Within PBEsol+DMFT, Ta substituting for V in V3Te (Pm-3n) (1 in 24) is found to have a largest screened d-shell local moment in the paramagnetic phase of 0.169 μB and a largest unscreened (instantaneous) d-shell local moment of 1.905 μB.

A two-dimensional crystal of VSe₂ (Cmce) (number of layers: 1) was studied in PBEsol+DMFT, where its largest screened d-shell local moment in the paramagnetic phase equals 0.670 μB, its largest unscreened (instantaneous) d-shell local moment equals 1.888 μB and its quasiparticle mass enhancement equals 1.748.

Mn2Fe5Co (I4/mmm) was studied in PBEsol+DMFT, where its largest screened d-shell local moment in the paramagnetic phase equals 2.978 μB and its largest unscreened (instantaneous) d-shell local moment equals 3.316 μB.

A neutral V_Cr center (site 2 of 3) in TlCr₅S₈ (C2/m) (supercell of 28 atoms) was studied in PBEsol+DMFT (remark: not the ground state), where its largest screened d-shell local moment in the paramagnetic phase equals 3.034 μB and its largest unscreened (instantaneous) d-shell local moment equals 3.273 μB.

A neutral V_Ga center (site 2 of 3) in Y₂MnNi₃Ga₄ (P4̄m2) (supercell of 30 atoms) was studied in PBEsol+DMFT, where its largest screened d-shell local moment in the paramagnetic phase equals 3.410 μB and its largest unscreened (instantaneous) d-shell local moment equals 3.595 μB.

Within PBEsol+DMFT, a Hf₂Rh₂In(1 0 0) slab (P4/mbm) (3.8 Å thick film) is found to have a largest screened d-shell local moment in the paramagnetic phase of 0.000 μB, a largest unscreened (instantaneous) d-shell local moment of 1.231 μB and a quasiparticle mass enhancement of 1.047.

Ti₄NiZn (P4/mmm) was studied in PBEsol+DMFT, where its largest screened d-shell local moment in the paramagnetic phase equals 0.126 μB, its largest unscreened (instantaneous) d-shell local moment equals 1.694 μB and its quasiparticle mass enhancement equals 1.205.

A Co_Zr center in ZrS₃ (P2₁/m) (substituted fraction x = 1/8) was studied in PBEsol+DMFT, where its largest screened d-shell local moment in the paramagnetic phase equals 1.305 μB and its largest unscreened (instantaneous) d-shell local moment equals 1.788 μB.

Within PBEsol+DMFT, a neutral Y vacancy in YFeB (P4/nmm) (24-atom cell) is found to have a largest screened d-shell local moment in the paramagnetic phase of 0.466 μB and a largest unscreened (instantaneous) d-shell local moment of 1.777 μB.

A thin (101̄0)-oriented layer of FePt₂ (ca. 13 Å thick, outermost iron exchanged for chromium) was studied in PBEsol+DMFT, where its largest screened d-shell local moment in the paramagnetic phase equals 3.972 μB and its largest unscreened (instantaneous) d-shell local moment equals 4.122 μB.

Within PBEsol+DMFT, Li₂MnF₅ (C2/c) is found to have a largest screened d-shell local moment in the paramagnetic phase of 3.921 μB and a largest unscreened (instantaneous) d-shell local moment of 3.970 μB.

Within PBEsol+DMFT, Pt₄Co (I4/m) is found to have a largest screened d-shell local moment in the paramagnetic phase of 1.672 μB, a largest unscreened (instantaneous) d-shell local moment of 1.932 μB and a quasiparticle mass enhancement of 2.825.

Within PBEsol+DMFT, hcp Fe is found to have a largest screened d-shell local moment in the paramagnetic phase of 0.312 μB and a largest unscreened (instantaneous) d-shell local moment of 1.854 μB.

A vanadium-on-Ag substitution in tetragonal AgGaS₂ (substituted fraction x = 1/8) was studied in PBEsol+DMFT, where its largest screened d-shell local moment in the paramagnetic phase equals 3.748 μB and its largest unscreened (instantaneous) d-shell local moment equals 3.821 μB.

Within PBEsol+DMFT, a Sb_P center (4-fold site) in BaYMn₄P₄ (P4/mmm) (substituted fraction x = 1/16) is found to have a largest screened d-shell local moment in the paramagnetic phase of 2.068 μB and a largest unscreened (instantaneous) d-shell local moment of 2.677 μB.

The (11-20) surface of CuFeSb (R3m) (4.1 Å film) was studied in PBEsol+DMFT, where its largest screened d-shell local moment in the paramagnetic phase equals 2.871 μB and its largest unscreened (instantaneous) d-shell local moment equals 2.958 μB.